DFT results

Cu6O8Rb [Pmmm, #47] was studied in r2SCAN, where its shear modulus equals 20 GPa and its elastic modulus equals 54 GPa.

Within r2SCAN, AgLaPd6 [P4/mmm, #123] is found to have a shear modulus of 33 GPa and an elastic modulus of 91 GPa.

Within r²SCAN+rVV10, In2O3 [Pbca] is found to have a shear modulus of 73 GPa and an elastic modulus of 192 GPa. Experimentally, In2O3 (phase not stated) has a Young's modulus of 160.03 GPa (film, 298 K, crystallised by plasma bombardment at -800 V bias, on glass, 30 nm indentation depth, nanoindentation).

BaNiAs2O7 [P-1] was studied in r²SCAN+U, where its shear modulus equals 32 GPa and its elastic modulus equals 79 GPa.